rev-vdW-DF2 predicts that the band of the bend of CH bonded to two C and Ru (mixed with the Si-O stretch of OH bonded to Ru and Si; the 5th highest in wavenumber of 5 such; 7 modes per cell) at the reacting site before the step O-Ru(C5H5)* + H2O → O-Ru(OH)* + CpH (earlier: RuCp2 binds at O-H and loses Cp as CpH) on SiO2(101) (α-cristobalite, 4.9 single silanols/nm²) (1.6 nm² supercell) (remark: not checked against measurements) has an infrared intensity I⊥ (per cell, field perpendicular to the surface plane) of 83 km/mol.